[SevenNet-l3i5 (machine-learned potential)] KInF₃ [R3̄]: shear modulus (Hill average) = 10.62 GPa, Young's modulus (Hill average) = 28.46 GPa, elastic constant C11 = 50.48 GPa, elastic constant C12 = 28.20 GPa, elastic constant C13 = 19.85 GPa, elastic constant C33 = 36.83 GPa
[PBEsol] L12 TiCo₃, (110) biaxial strain, ε∥ = +3%, ε⊥ = 0 (remark: doubtful): density of states within about 0.2 eV of the Fermi level = 1.159 states/eV per atom
[HSE06] K2NiPbO4 [P2/m], spins alternating (100) planes: computed band gap = 2.42 eV
[HSE06] K₂AgRhCl₆ [Fm3̄m]: computed band gap = 2.35 eV
[v2-sregTM] La₅As₄Bi [I4/mmm], -3% [110] uniaxial strain, lateral dimensions fixed: reflectance at 589 nm = 33.97 %, refractive index at 589 nm = 3.079, extinction coefficient at 589 nm = 1.419, refractive index at 193 nm = 1.346, extinction coefficient at 193 nm = 2.190
[SevenNet-l3i5 (machine-learned potential)] HgGa₂S₂Se₂ [P1]: bulk modulus = 32 GPa
[r2SCAN] Ti₄CrS₄ [I4/m]: energy of formation = -1.33 eV/atom
[r2SCAN+rVV10] Hf4Ni4BiSb3 [Fmm2] (remark: doubtful: it includes the strain energy of another functional's geometry): energy of formation = -0.43 eV/atom
[r2SCAN+D3(BJ)] C2H9N4O4As [Cc] (remark: without LO-TO splitting): top optical phonon = 3561 cm-1
[HSE06] AgCu3Al3 [R3m]: computed band gap = 0.00 eV
[MS1] Ag₄SiGeS₆ [Cm], at 8 GPa: computed smallest direct gap = 1.448 eV
[PBEsol] MgAlInSiO6 [R3]: volume = 9.6 Å³/atom